crystal & space group & case & theory & remark & result \\
\hline
thulium oxysulfide (Tm$_2$O$_2$S) & P$\bar{3}$m1, trigonal & - & PBEsol+SOC & - & mean density of states in a window of roughly ±0.2 eV centred on E$_F$ 2.686 states/eV per atom; largest single-site spin moment (m$_{max}$) 1.597 μB; maximum absolute site-resolved orbital moment m$_{orb}$ 2.616 μB \\
ZrCu$_4$Cd & F$\bar{4}$3m, cubic & - & r2SCAN-L & - & volume 14.6 Å^3/atom \\
MoCu$_2$ & I4/mmm, tetragonal & - & RPA@r2SCAN & - & formation energy per atom 0.21 eV/atom \\
SiGe3C & Imm2 & - & MACE-MPA-0 (machine-learned potential) & - & volume 17.5 Å^3/atom \\
Ba6Bi3N2 & I4/mmm & - & HISS & doubtful: it relaxed to a cell whose proportions differ from the given one's by over 8% & calculated band gap E$_g$ 0.00 eV \\
YNi$_2$P$_2$ & Fddd, orthorhombic & - & HSE06 & - & mean density of states in a window of roughly ±0.2 eV centred on E$_F$ 0.258 states/eV per atom \\
BaPbAsCl & Pmm2, orthorhombic & - & rVV10 & without LO-TO splitting & maximum zone-center phonon frequency (no LO-TO splitting) 156 1/cm \\
AgNiS$_2$ & P6$_3$/mmc, hexagonal & +2.25% isotropic strain within the (0001) plane & rMS-RPBEl & - & R(589 nm) 51.75 %; optical constant n at 589 nm 3.170; optical extinction coefficient at a wavelength of 589 nm 2.982; optical constant n at 193 nm 1.273; optical extinction coefficient at a wavelength of 193 nm 0.980 \\